DFT results

Task: estimate the r2SCAN+rVV10 result for magnesium mercury selenide (Mg$_3$HgSe$_4$) (I-42m).
Answer: mean atomic volume 27 Å³/atom

Task: estimate the GGA-PBEsol result for calcium platinum silicide (CaPtSi$_3$) (I4mm).
Answer: mean atomic volume 17 Å³/atom